Simulation summary

## (2×1)-reconstructed Ge(100) carrying one F on every dimer atom, etch step (*Ge)2GeF2 + Br(g) → (*Ge)GeBrF2 + *Ge• (Br• breaking the Ge-Ge back bond; once the site has reacted with 1 F2), in-plane supercell area: 1.28 nm2
r²SCAN+rVV10 results
remark: not checked against measurements; without the halogen atom's spin-orbit coupling
product energy relative to the isolated reactants, at the most favourable site found: -1.43 eV

## PtSSe/PtSe₂ heterobilayer (PtSSe on top, S-Pt-Se from the bottom) with the top layer slid 7/12 of the long cell diagonal from AbC CbA stacking, lateral sites named A, B, C from below, anions in upper case, cations in lower case, layers strained to a common in-plane lattice, AbC AcB at 1/3
r²SCAN+rVV10 results
remark: not checked against measurements
E − E(AbC AcB): 6.45 meV per unit cell
interlayer separation measured between the facing planes of atoms: 2.949 angstrom
ΔV (top vacuum − bottom vacuum): 470.2 mV

## HBr-adsorbed a-InGaZnO₄ (12.0 HBr/nm², initially bare surface), in-plane supercell area: 1.16 nm2
r²SCAN+rVV10 results
remark: a rebuilt layer, which a real surface needn't reach; one patch of a glass that a learned potential made
initial mean Bader charge of surface Zn later bonded to 1 added Br: 1.28 e
mean net atomic charge (Bader) after modification, surface Zn with 1 added Br neighbors: 1.33 e
mean d(Zn–O) of intact back bonds, pre-modification, surface Zn receiving 1 added Br: 1.866 angstrom
dbb(Zn–O), mean over intact back bonds, after modification, surface Zn bonded to 1 added Br: 2.107 angstrom

## amorphous SiO2 with 4.1 F per nm², F atom (bonded to Hf; one of 4 alike) of intact adsorbed HfF4, coverage 0.69 per nm²
HSE06 ΔSCF on r²SCAN+rVV10 geometries results
remark: its lab check passed, but had no case like this; one small patch, and a learned potential made the glass; the surface is metastable, as it has a lower form
binding energy Eb of the fluorine 1s level with respect to the vacuum level of the surface without adsorbates (calibrated to one measured line): 690.94 eV

## Hf₀.₅Zr₀.₅O₂ in the tetragonal P42/nmc phase, epitaxial constraint: polar phase (101), biaxial strain +2%, orientation of lowest energy for this phase, 1 SQS, Hf₁₆Zr₁₆O₆₄
r²SCAN+rVV10 results
remark: the tetragonal cell is distorted, and is tetragonal only on average
(σxx + σyy)/2 with z along the plane normal, tensile positive: 2.0 GPa

## M-phase (P21/c) HfO₂ (111) film with 6 layers of metal ions and vacuum on both sides, bare, doped with 2 N for O and 1 O vacancy per 49 Å² cell, dopants in the second cation layer
r²SCAN on r²SCAN+rVV10 geometries results
remark: not checked against measurements; includes a lasting rearrangement of the host; includes a move of the O vacancy to the surface
ΔE_sol (reactant NH₃, product H₂O): 2.944 eV per N
doping-induced shift of the dopant-side vacuum level relative to the far-side vacuum level: -0.78 eV

## the reaction HI* → H* + I* on Rh(111) precovered with 7.0 Cl per nm², 1.01 nm² cell
RPBE//rev-vdW-DF2 results
remark: an adsorbed state may be short-lived; the reactant is unbound in this method, so this means little
transition-state energy relative to the adsorbed reactant: 0.25 eV

## 4H-silicon carbide in No. 186, Sc_Si-Cl_C pair, 4H polytype, charge -1, C1 symmetry, atom: the defect's Cl, with 3 Si and 1 Sc as neighbours
RPBE at r²SCAN's lattice results
highest local vibrational mode (LVM) frequency with only this atom allowed to move: 348 cm⁻¹